Computed values

a-InGaZnO4 at a low density of 5.24 g/cm³, Ga atom (bonded to 4 O at 1.83 to 1.91 Å) (the lower in coupling of 2 such), defect-free quenched configuration #7 | r2SCAN with semicore states (remark: such values missed their lab check; a learned potential made the glass) | ⁷¹Ga QCC (C_Q): -16.6 MHz